DFT results

formula, case, theory, remark, result
"hydroxylated monoclinic HfO2(-111), with 2.3 terminal OH and 2.3 bridging OH per nm²", "Sn atom (in C4H12N2Sn; bonded to 2 N, and to 2 O of the surface) of the adsorbed product of the step O-H* + O-Sn(NMe2)3* → (O)2Sn(NMe2)2* + HNMe2 (earlier: Sn(NMe2)4 binds at O-H and loses NMe2 as HNMe2), coverage 0.76 per nm²", r²SCAN ΔSCF on r²SCAN+rVV10 geometries, not checked against measurements; the product may have lower forms, core-level Sn 3d5/2 binding-energy shift (relative to Sn bonded to 4 N in gaseous Sn(NMe2)4) 0.37 eV; initial-state part of the Sn 3d5/2 shift (relative to Sn bonded to 4 N in gaseous Sn(NMe2)4) 1.32 eV; final-state (screening) part of the Sn 3d5/2 shift (relative to Sn bonded to 4 N in gaseous Sn(NMe2)4) -0.95 eV
gaseous tin tetraiodide (SnI4), "Sn atom (bonded to 4 I), free molecule", all-electron r²SCAN ΔSCF on r²SCAN+rVV10 geometries, -, core-level Sn 3d5/2 binding-energy shift (relative to Sn bonded to 4 C in gaseous SnMe4) 2.57 eV